Ni2Al3 (P-3m1), S trapped at a vacancy of Al, the lowest of the inequivalent Al sites / RPBE on rescaled r²SCAN geometries (remark: not checked against measurements; the lowest interstitial has a host atom off its site, which may take a high barrier to reach; in the undisturbed crystal it would dissolve less, bind to vacancies more strongly and perhaps move faster; includes the vacancy's move to another kind of site) / log10 of the vacancy-to-host-atom ratio at which half of the sulfur is trapped at 100 °C -32.9 / log10 of the vacancy-to-host-atom ratio at which half of the sulfur is trapped at 400 °C -18.5 / log10 of the vacancy-to-host-atom ratio at which half of the sulfur is trapped at 800 °C -11.8